DFT results

We ran N12-SX on a (110)-oriented surface of rock-salt RaO (22.1 Å film) (remark: doubtful: the result may have an error that comes from the set-up or the analysis) and found that its electron affinity is 1.21 eV.
We ran optB88-vdW on a neutral sulfur vacancy defect (site 4 of 5) in Sn₄PtS₁₀ (P3̄m1) (45-atom cell, from the pure elements) (remark: doubtful: it includes the strain energy of another functional's geometry) and found that its defect formation energy is 1.33 eV.
When the (110) surface of USeTe (Pnma) (3.7 Å film) is calculated with DFT (PBEsol), the net moment is 0.67 μB per atom.
We ran HSE06 hybrid DFT on cadmium replacing palladium in Ti₂PtPd (Cmmm) (1 in 8) (remark: doubtful: the cell isn't fully relaxed) and found that its density of states within about 0.4 eV of the Fermi level is 0.794 states/eV per atom.
When a neutral chlorine interstitial in La₄InCl₅ (P1̄) (30-atom cell, from the pure elements) is calculated with r2SCAN meta-GGA, the defect formation energy is -3.43 eV.
When a (100)-oriented surface of GdScGe (I4/mmm) (8.4 Å film) is calculated with r2SCAN meta-GGA, the density of states within about 0.2 eV of the Fermi level is 0.617 states/eV per atom, the spin polarisation near the Fermi level is 71.81 % and the largest spin moment on one atom is 7.041 μB.
We ran MACE-MPA-0 (machine-learned potential) on ZrNi2Sn (P63/mmc) and found that its energy of formation is -0.56 eV per atom.
When the (100) surface of In2Al3N5 (C2) (10.9 Å film) is calculated with HSE06 hybrid DFT, the ionization potential is 4.46 eV.
We ran DFT (PBEsol) on a neutral Ta vacancy in HfTaPd6 (P63/mmc) (48-atom cell) and found that its density of states within about 0.4 eV of the Fermi level is 0.244 states/eV per atom.
When Bi substituting for Se (next to 3 Mo) in NbMoS3Se (Cm) (1 in 6) is calculated with OFR2, the density of states within about 0.4 eV of the Fermi level is 0.445 states/eV per atom, the spin polarisation near the Fermi level is 0.00 % and the largest spin moment on one atom is 0.036 μB.
When a neutral tin vacancy defect (site 1 of 3) in La₂Ni₃IrSn₄ (P4̄m2) (30-atom cell) is calculated with r2SCAN+rVV10+SOC, the density of states within about 0.4 eV of the Fermi level is 0.697 states/eV per atom.
We ran r2SCAN meta-GGA on lead replacing indium (site 3 of 3) in In₃N₂P (Cmc2₁) (1 in 12) and found that its substitution energy is 1.64 eV.